Simulation summary

According to derived from the RPA on the spins' coupling (on r2SCAN+U's orbitals), ilmenite-type MnNiO3 has an E_FM − E_AFM for the lowest antiparallel configuration (RPA) of 95 meV per magnetic atom.